* monoclinic ZrO2 (P21/c), C on O's site next to Cl on O's site, in its lowest form at each charge: HSE06 (remark: the supercell may bias an open shell's anisotropy; unreliable, as a carrier is only weakly bound; a charge isn't stable at this strain; not checked against measurements) ΔE$_{form}$ (-2% biaxial strain, (001) plane, q = -2, E$_{F}$ at VBM) 980 meV
* rhombohedral LAO (No. 167), Ca-on-La substitution paired with a Ca-on-La substitution, energetically preferred configuration in each charge state: HSE06 (remark: rough, as the host's stress is far from linear; it may have changed its form; not checked against measurements) change in defect formation energy at -2% biaxial strain in the (001) plane for charge state 0 -152 meV
* quartz (silicon dioxide) (No. 154), Au-on-Si substitution, energetically preferred configuration in each charge state: HSE06 (remark: depends on the cell's size; it may have changed its form; not checked against measurements) ΔE$_{form}$ (-2% biaxial strain, (001) plane, q = -1, E$_{F}$ at VBM) 229 meV
* hafnon (hafnium orthosilicate), Si-on-Hf antisite paired with a La-on-Hf substitution, energetically preferred configuration in each charge state: HSE06 (remark: the supercell may bias an open shell's anisotropy; it may have changed its form; not checked against measurements) ΔE$_{form}$ (-2% biaxial strain, (001) plane, q = -2, E$_{F}$ at VBM) 719 meV